Simulation summary

Q: What does r²SCAN ΔSCF on HSE06 geometries give for a Si atom (bonded to 4 Si at 2.32 to 2.35 Å; 1.9 Å into the Si from the interface) in a stack of nitrided SiO2 layer on (001)-oriented Si (remark: atoms' shifts narrowly missed their lab check; one small model of the interface; the frozen core made Si's shifts 12% too large in test molecules)?
A: The Si 2p XPS peak shift towards higher binding energy from the average position inside the elemental silicon is -0.14 eV.